TlH$_{2}$PO$_{3}$ (thallium dihydrogen phosphite) (space group Pna2$_{1}$) / r²SCAN / elastic constant (C11): 25.6 GPa / elastic constant (C12): 8.1 GPa / elastic constant (C13): 8.9 GPa / elastic constant (C22): 24.1 GPa / elastic constant (C23): 9.2 GPa / elastic constant (C33): 16.1 GPa
TiYO$_{3}$F (space group C2/m) / r²SCAN / elastic constant (C44): 58.2 GPa / elastic constant (C55): 33.0 GPa / elastic constant (C66): 34.4 GPa / elastic constant (C15): -27.1 GPa / elastic constant (C25): -11.2 GPa / elastic constant (C35): -29.3 GPa
ZnNi$_{2}$Ta (space group P4/mmm) / r²SCAN / elastic constant (C11): 271 GPa / elastic constant (C12): 152 GPa / elastic constant (C13): 165 GPa / elastic constant (C33): 237 GPa / elastic constant (C44): 125 GPa / elastic constant (C66): 62.3 GPa
PtRh$_{2}$Sc (space group P4/mmm) / r²SCAN / elastic constant (C11): 314 GPa / elastic constant (C12): 156 GPa / elastic constant (C13): 164 GPa / elastic constant (C33): 304 GPa / elastic constant (C44): 138 GPa / elastic constant (C66): 134 GPa
Ag2Cr3SbS8 (space group R-3m) / r²SCAN / elastic constant (C11): 125 GPa / elastic constant (C12): 59.3 GPa / elastic constant (C13): 57.7 GPa / elastic constant (C33): 153 GPa / elastic constant (C44): 30.1 GPa / elastic constant (C14): 8.4 GPa
SrCaB$_{5}$O$_{9}$Cl·H$_{2}$O (space group P1) / r²SCAN / elastic constant (C11): 201 GPa / elastic constant (C12): 58.3 GPa / elastic constant (C13): 47.1 GPa / elastic constant (C22): 154 GPa / elastic constant (C23): 41.8 GPa / elastic constant (C33): 146 GPa
Cu2TeS3 (space group Cc) / r²SCAN / elastic constant (C44): 23.5 GPa / elastic constant (C55): 9.4 GPa / elastic constant (C66): 33.4 GPa / elastic constant (C15): 4.6 GPa / elastic constant (C25): -4.1 GPa / elastic constant (C35): -7.0 GPa
LaCaSb$_{4}$ (space group Cmmm) / r2SCAN+rVV10 / elastic constant (C11): 91.5 GPa / elastic constant (C12): 25.0 GPa / elastic constant (C13): 33.8 GPa / elastic constant (C22): 107 GPa / elastic constant (C23): 30.7 GPa / elastic constant (C33): 93.0 GPa
SnPdSe$_{4}$ (space group C2/m) / r2SCAN+rVV10 / elastic constant (C44): 42.4 GPa / elastic constant (C55): 15.0 GPa / elastic constant (C66): 12.3 GPa / elastic constant (C15): -1.4 GPa / elastic constant (C25): -4.0 GPa / elastic constant (C35): -13.2 GPa
CoIr2 (space group Immm) / r²SCAN / elastic constant (C11): 609 GPa / elastic constant (C12): 196 GPa / elastic constant (C13): 143 GPa / elastic constant (C22): 432 GPa / elastic constant (C23): 220 GPa / elastic constant (C33): 557 GPa
C12H12AlCl2N (space group P21) / r2SCAN+rVV10 / elastic constant (C46): -0.8 GPa
Y2Pt6B (space group R-3m) / r²SCAN / elastic constant (C11): 297 GPa / elastic constant (C12): 147 GPa / elastic constant (C13): 146 GPa / elastic constant (C33): 247 GPa / elastic constant (C44): 25.4 GPa / elastic constant (C14): -12.3 GPa
La4N3S (space group R-3m) / r²SCAN / elastic constant (C11): 188 GPa / elastic constant (C12): 77.4 GPa / elastic constant (C13): 74.6 GPa / elastic constant (C33): 190 GPa / elastic constant (C44): 62.8 GPa / elastic constant (C14): -5.1 GPa
ZnIrCa (space group Imma) / r²SCAN / elastic constant (C11): 144 GPa / elastic constant (C12): 66.2 GPa / elastic constant (C13): 94.0 GPa / elastic constant (C22): 205 GPa / elastic constant (C23): 95.5 GPa / elastic constant (C33): 165 GPa
PdPt$_{2}$Ge (space group C2/m) / r²SCAN / elastic constant (C11): 239 GPa / elastic constant (C12): 145 GPa / elastic constant (C13): 178 GPa / elastic constant (C22): 217 GPa / elastic constant (C23): 180 GPa / elastic constant (C33): 271 GPa
ZrCuZn (space group P-62m) / r²SCAN / elastic constant (C11): 201 GPa / elastic constant (C12): 76.8 GPa / elastic constant (C13): 112 GPa / elastic constant (C33): 166 GPa / elastic constant (C44): 85.6 GPa